Simulation summary

r2SCAN+rVV10 gives the (101) surface of HgF2·H2O (Pnma) an electron affinity at the semilocal level of 6.35 eV and a semilocal IP of 8.69 eV.
r2SCAN+rVV10 predicts that the (001) surface of NbS$_{2}$Cl$_{2}$ (C2/m) has an electron affinity at the semilocal level of 4.13 eV and a semilocal IP of 5.69 eV.
DFT-r2SCAN gives the (10$\bar{1}$0) surface of wurtzite AlN (P6$_{3}$mc) an electron affinity at the semilocal level of 1.28 eV and a semilocal IP of 6.17 eV. In the lab, AlN (P63mc) shows an electron affinity of 1.9 eV and an ionisation energy of 9.5 eV (air-exposed epitaxial film, unchanged after sputter and anneal, synchrotron ARUPS).
r2SCAN+rVV10 predicts that the (021) surface of Ru2Si3 (Pbcn) has an electron affinity at the semilocal level of 4.32 eV and a semilocal IP of 4.99 eV.
r2SCAN+rVV10 predicts that the (001) surface of Cs4Li3MgSbTe3 (P4/nmm) has an electron affinity at the semilocal level of 0.54 eV and a semilocal IP of 1.75 eV.
r2SCAN+rVV10 predicts that the (010) surface of FeGeSi$_{30}$ (P1) has an electron affinity at the semilocal level of 4.31 eV and a semilocal IP of 5.03 eV.
r2SCAN+rVV10 predicts that the (40-1) surface of Cd4(NO3)F7 (Cm) (remark: a learned potential puts a cut that couldn't be used 0.30 J/m² lower) has an electron affinity at the semilocal level of 4.65 eV and a semilocal IP of 7.50 eV.
r2SCAN+rVV10 predicts that the (0001) surface of Na$_{2}$BaBi$_{3}$TcO$_{13}$ (R3) has an electron affinity at the semilocal level of 5.12 eV and a semilocal IP of 6.28 eV.
r2SCAN+rVV10 gives the (001) surface of Ti$_{2}$ON$_{2}$ (P1) (remark: from the mean of two faces 0.4 eV apart; a learned potential puts a cut that couldn't be used 0.16 J/m² lower) an electron affinity at the semilocal level of 4.54 eV and a semilocal IP of 5.86 eV.
r2SCAN+rVV10 gives the (110) surface of ZnBeGe2N4 (I-4) (remark: from the mean of two faces 0.6 eV apart) an electron affinity at the semilocal level of 3.44 eV and a semilocal IP of 6.34 eV.
r2SCAN+rVV10 predicts that the (110) surface of RbAt (Pm$\bar{3}$m) has an electron affinity at the semilocal level of 1.98 eV and a semilocal IP of 5.07 eV.
r2SCAN+rVV10 predicts that the (21$\bar{3}$4) surface of Bi$_{3}$InO$_{6}$ (R$\bar{3}$) (remark: a learned potential puts a cut that couldn't be used 0.16 J/m² lower) has an electron affinity at the semilocal level of 2.52 eV and a semilocal IP of 5.13 eV.
r2SCAN+rVV10 predicts that the (001) surface of Ag2Al2TeS3 (C2) (remark: from the mean of two faces 0.4 eV apart) has an electron affinity at the semilocal level of 3.98 eV and a semilocal IP of 6.03 eV.
r2SCAN+rVV10 predicts that the (100) surface of AgHg$_{2}$BS$_{4}$ (Pmn2$_{1}$) (remark: edges about 0.4 eV higher on a face of like energy) has an electron affinity at the semilocal level of 4.94 eV and a semilocal IP of 5.96 eV.
r2SCAN+rVV10 gives the (100) surface of BaCu$_{2}$O$_{2}$ (I4$_{1}$/amd) an electron affinity at the semilocal level of 1.96 eV and a semilocal IP of 3.52 eV.
r2SCAN+rVV10 predicts that the (001) surface of Y$_{3}$O$_{3}$(OH)Se (C2) has an electron affinity at the semilocal level of -0.15 eV and a semilocal IP of 2.34 eV.
r2SCAN+rVV10 gives the (110) surface of Mg$_{2}$GaPN$_{4}$ (Pmn2$_{1}$) an electron affinity at the semilocal level of 1.37 eV and a semilocal IP of 4.50 eV.
r2SCAN+rVV10 predicts that the (0001) surface of CsNdTe2 (P63/mmc) (remark: about 2.9 eV more on a face of like energy; 4f levels left out) has an electron affinity at the semilocal level of 0.04 eV and a semilocal IP of 1.60 eV.
r2SCAN+rVV10 predicts that the (10$\bar{1}$) surface of Ba$_{2}$NdAlO$_{5}$ (P2$_{1}$) (remark: 4f levels left out) has an electron affinity at the semilocal level of 1.17 eV and a semilocal IP of 5.61 eV.
r2SCAN+rVV10 predicts that the (001) surface of LiAgF$_{4}$ (P2$_{1}$/c) has an electron affinity at the semilocal level of 7.12 eV and a semilocal IP of 8.70 eV.
r2SCAN+rVV10 predicts that the (010) surface of Hf(CN$_{2}$)$_{2}$ (Pbcn) has an electron affinity at the semilocal level of 3.66 eV and a semilocal IP of 6.99 eV.
r2SCAN+rVV10 gives the (001) surface of AlP (P4/nmm) an electron affinity at the semilocal level of 5.02 eV and a semilocal IP of 5.98 eV.
r2SCAN+rVV10 predicts that the (100) surface of Cr$_{2}$Ge$_{3}$O$_{12}$ (P2$_{1}$/c) has an electron affinity at the semilocal level of 7.40 eV and a semilocal IP of 8.16 eV.
r2SCAN+rVV10 gives the (100) surface of RuVO$_{2}$F$_{6}$ (C2) an electron affinity at the semilocal level of 7.79 eV and a semilocal IP of 8.60 eV.